zinc-blende GaAs (space group F-43m), P on Ga's site, charge +2, Td symmetry, atom: the defect's P, with 4 As as neighbours / r2SCAN / highest single-atom vibrational wavenumber with all other atoms frozen: 310 cm⁻¹ / ν̃_E (intermediate-stiffness axis, all other atoms fixed): 310 cm⁻¹ / lowest vibrational wavenumber from the single-atom partial Hessian (all other atoms frozen): 310 cm⁻¹
3C-SiC, O$_{C}$–P$_{Si}$ pair, 3C polytype, charge +1, C3v symmetry, atom: the defect's O, with 3 Si as neighbours / PBEsol at r2SCAN's lattice / highest single-atom vibrational wavenumber with all other atoms frozen: 502 cm⁻¹
h-BN (space group P63/mmc), Be on B's site next to C on B's site, at the measured lattice, charge 0, Cs symmetry, atom: the defect's C, with 3 N as neighbours / r2SCAN / highest single-atom vibrational wavenumber with all other atoms frozen: 1268 cm⁻¹ / ν̃_E (intermediate-stiffness axis, all other atoms fixed): 1153 cm⁻¹ / lowest vibrational wavenumber from the single-atom partial Hessian (all other atoms frozen): 694 cm⁻¹
AlN, B$_{Al}$–C$_{N}$ pair, charge +2, Cs symmetry, atom: the defect's B, with 2 N and 1 C as neighbours / r2SCAN / highest single-atom vibrational wavenumber with all other atoms frozen: 971 cm⁻¹ / ν̃_E (intermediate-stiffness axis, all other atoms fixed): 811 cm⁻¹ / lowest vibrational wavenumber from the single-atom partial Hessian (all other atoms frozen): 611 cm⁻¹
theta-Al$_2$O$_3$, Si$_{Al}$–V$_{O}$ pair, charge -1, at a 3-fold site of O, C1 symmetry, atom: the defect's Si, with 3 O and 1 Al as neighbours / HSE06 at r2SCAN's lattice / highest single-atom vibrational wavenumber with all other atoms frozen: 517 cm⁻¹